DFT results

| Formula | Space group | Case | Functional | Remark | Result |
|---|---|---|---|---|---|
| w-AlN | - | Zr_Al | r2SCAN with HSE06 band edges | this method missed its lab check on levels | ZPL for capture of a valence-band hole (initial charge state 0) 4.71 eV; structural relaxation energy after a defect of charge 0 captures a hole 0.83 eV; average phonon energy for hole capture in charge state 0 80 meV; HR factor S, lower limit (h⁺ capture, charge state 0) 10.4; classical energy barrier for hole capture by multiphonon emission at charge 0 4.52 eV; emission FWHM at room temperature for hole capture in charge state 0 0.63 eV |
| alpha-Al2O3 | R-3c, rhombohedral | Fe_i | r2SCAN with HSE06 band edges | a lower state may be missing; an unsure finite-size correction | ZPL position for electron capture by a center of charge +3 6.02 eV; relaxation energy for electron capture in charge state +3 1.10 eV; mean phonon energy Eph for capture of an electron by the +3 charge state 91 meV; lower bound on the HR factor for electron capture at charge +3 12.0; classical NMP barrier (e⁻ capture, initial charge state +3) 5.51 eV; luminescence band width at room temperature for capture of an electron by the defect with charge +3 0.77 eV |
| HfZrO4 | P-1, triclinic | W_Hf, an ordered alloy | r2SCAN with HSE06 band edges | - | ZPL for capture of a valence-band hole (initial charge state +1) 2.89 eV; structural relaxation energy after a defect of charge +1 captures a hole 0.79 eV; average phonon energy for hole capture in charge state +1 79 meV; HR factor S, lower limit (h⁺ capture, charge state +1) 10.1; classical energy barrier for hole capture by multiphonon emission at charge +1 1.39 eV; emission FWHM at room temperature for hole capture in charge state +1 0.62 eV |
| alpha-Ga2O3 | R-3c | interstitial Fe | r2SCAN with HSE06 band edges | a lower state may be missing; an unsure finite-size correction | ZPL position for electron capture by a center of charge +4 3.43 eV; relaxation energy for electron capture in charge state +4 0.79 eV; mean phonon energy Eph for capture of an electron by the +4 charge state 70 meV; lower bound on the HR factor for electron capture at charge +4 11.3; classical NMP barrier (e⁻ capture, initial charge state +4) 2.20 eV; luminescence band width at room temperature for capture of an electron by the defect with charge +4 0.59 eV |
| ferroelectric LiNbO3 | R3c | In on Li's site | DD-RSH-CAM | - | ZPL for capture of a valence-band hole (initial charge state +1) 5.12 eV; structural relaxation energy after a defect of charge +1 captures a hole 0.84 eV; average phonon energy for hole capture in charge state +1 95 meV; HR factor S, lower limit (h⁺ capture, charge state +1) 8.8; classical energy barrier for hole capture by multiphonon emission at charge +1 5.46 eV; luminescence peak if a centre of charge +1 captures a hole radiatively 4.28 eV |
| monoclinic ZrO2 | - | Sr_Zr | r2SCAN with HSE06 band edges + a polaron self-interaction correction | a charge may not be stable | ZPL position for electron capture by a center of charge -1 3.92 eV; relaxation energy for electron capture in charge state -1 1.29 eV; mean phonon energy Eph for capture of an electron by the -1 charge state 66 meV; lower bound on the HR factor for electron capture at charge -1 19.6; classical NMP barrier (e⁻ capture, initial charge state -1) 1.34 eV; luminescence band width at room temperature for capture of an electron by the defect with charge -1 0.74 eV |
| wurtzite ZnO | - | Cl_i | r2SCAN with HSE06 band edges | a lower state may be missing; a charge may not be stable | ZPL for capture of a valence-band hole (initial charge state -1) 1.99 eV; structural relaxation energy after a defect of charge -1 captures a hole 0.67 eV; average phonon energy for hole capture in charge state -1 35 meV; HR factor S, lower limit (h⁺ capture, charge state -1) 18.9; classical energy barrier for hole capture by multiphonon emission at charge -1 0.65 eV; emission FWHM at room temperature for hole capture in charge state -1 0.47 eV |
| YAG (Y3Al5O12) | Ia-3d, cubic | Si_Al, on the 24d site with 4 O neighbours at a mean 1.77 Å | HSE06 hybrid DFT | this method missed its lab check on levels | ZPL for capture of a valence-band hole (initial charge state 0) 6.01 eV; structural relaxation energy after a defect of charge 0 captures a hole 0.99 eV; average phonon energy for hole capture in charge state 0 62 meV; HR factor S, lower limit (h⁺ capture, charge state 0) 15.9; classical energy barrier for hole capture by multiphonon emission at charge 0 6.41 eV; luminescence peak if a centre of charge 0 captures a hole radiatively 5.03 eV |